DFT-r2SCAN predicts that the La-Th-Zn compound LaThZn (Ima2) has a volume per atom of 27.5 Å^3/atom.